{"formula": "MgNb₄FeGa₁₈", "sg": "Cmmm, orthorhombic", "xc": "r²SCAN", "maximum magnetic moment on an individual atom [Bohr magnetons]": 2.91, "Js [T]": 0.09, "unsigned degree of spin polarisation at EF [%]": 3, "energy by which FM order is favored over the best competing order [meV per magnetic atom]": 5}
{"formula": "Na₂Ca₄Ni₃ScO₁₂", "sg": "C2, monoclinic", "xc": "r²SCAN", "maximum magnetic moment on an individual atom [Bohr magnetons]": 0.83, "Js [T]": 0.05}
{"formula": "NbCrPt₅", "sg": "Immm, orthorhombic", "xc": "r²SCAN", "maximum magnetic moment on an individual atom [Bohr magnetons]": 3.13, "Js [T]": 0.03, "unsigned degree of spin polarisation at EF [%]": 24, "energy by which FM order is favored over the best competing order [meV per magnetic atom]": -339}
{"formula": "CuHfSnO₅", "sg": "P2₁/c, monoclinic", "xc": "r2SCAN+rVV10", "maximum magnetic moment on an individual atom [Bohr magnetons]": 0.64, "Js [T]": 0.00, "energy by which FM order is favored over the best competing order [meV per magnetic atom]": -19}
{"formula": "BaCu₄N₂", "sg": "P1̄, triclinic", "xc": "r²SCAN", "maximum magnetic moment on an individual atom [Bohr magnetons]": 0.22, "Js [T]": 0.00, "unsigned degree of spin polarisation at EF [%]": 0.00, "energy by which FM order is favored over the best competing order [meV per magnetic atom]": -32}
{"formula": "Cr₂MnGe", "sg": "P4/nmm, tetragonal", "xc": "r²SCAN", "maximum magnetic moment on an individual atom [Bohr magnetons]": 3.98, "Js [T]": 0.28, "unsigned degree of spin polarisation at EF [%]": 12}
{"formula": "NiIn₂O₄", "sg": "Imma, orthorhombic", "xc": "r2SCAN+U", "maximum magnetic moment on an individual atom [Bohr magnetons]": 1.71, "Js [T]": 0.00, "energy by which FM order is favored over the best competing order [meV per magnetic atom]": -6}
{"formula": "hexagonal MnNiGe", "sg": "P63/mmc", "xc": "r²SCAN", "maximum magnetic moment on an individual atom [Bohr magnetons]": 3.76, "Js [T]": 0.00, "unsigned degree of spin polarisation at EF [%]": 0.00, "energy by which FM order is favored over the best competing order [meV per magnetic atom]": -17}
{"formula": "LiMnCrO₄", "sg": "P3₁21, trigonal", "xc": "r2SCAN+U", "maximum magnetic moment on an individual atom [Bohr magnetons]": 2.72, "Js [T]": 0.00, "energy by which FM order is favored over the best competing order [meV per magnetic atom]": -4}
{"formula": "MnTiO₃F", "sg": "Cc, monoclinic", "xc": "r2SCAN+U", "maximum magnetic moment on an individual atom [Bohr magnetons]": 3.37, "Js [T]": 0.72, "energy by which FM order is favored over the best competing order [meV per magnetic atom]": 3}
{"formula": "TiTaO₃", "sg": "P1, triclinic", "xc": "r2SCAN+U", "maximum magnetic moment on an individual atom [Bohr magnetons]": 0.60, "Js [T]": 0.00}
{"formula": "GeV₂S₅", "sg": "P4̄m2, tetragonal", "xc": "r2SCAN+rVV10", "maximum magnetic moment on an individual atom [Bohr magnetons]": 1.71, "Js [T]": 0.00, "energy by which FM order is favored over the best competing order [meV per magnetic atom]": -23}